CuAgAu2 (P4/mmm) by hybrid DFT (HSE06) -> calculated energy gap 0.00 eV
AgKSe (P63/mmc) by hybrid DFT (HSE06) -> ΔEf -0.81 eV atom⁻¹
BiSnBa2O6 (Fm-3m) by TPSS (remark: doubtful: it includes the strain energy of another functional's geometry) -> ΔEf -2.11 eV atom⁻¹
LaGeNO2 (Imma) by DFT-PBEsol -> average volume per atom 11.5 Å3/atom
RhRu (P4/nmm) by DFT (LDA) -> average volume per atom 13.2 Å3/atom
BaTiAsPS8 (P3) by WC -> calculated energy gap 0.70 eV
ZnAuNd2Si2 (P-6m2) by DFT-PBEsol -> ΔEf -0.70 eV atom⁻¹
CuNa4RbO2Se (P4/mmm), keeping the KNa4CuO2Se lattice by r²SCAN+D3(BJ) (remark: without LO-TO splitting) -> top zone-centre optical mode 715 cm^-1
ordered Cd0.25Hg0.75Se (R3m), pressure: 0.5 GPa by GAM (remark: without LO-TO splitting) -> top zone-centre optical mode 162 cm^-1
Ni5Mo (P4/mmm) by DFT (r2SCAN) -> a-axis lattice constant 2.534 Å, ρ 9.484 g cm⁻³, mean nearest-neighbour distance 2.468 Å, average distance from Mo to its 12 nearest neighbors 2.608 Å
W4AlB (I422) by DFT-PBEsol -> near-Fermi-level density of states (DOS, window half-width ≈ 0.4 eV) 0.612 states/eV per atom, largest normal-mode wavenumber at the simulation cell's Brillouin-zone center 519.0 cm^-1, energy relative to the composition-weighted average of W2B and W2Al in their I4/mcm forms 106.9 meV atom⁻¹
NaMg2InS4 (I-42m) by DFT (r2SCAN) -> electron effective mass m* 0.31 m₀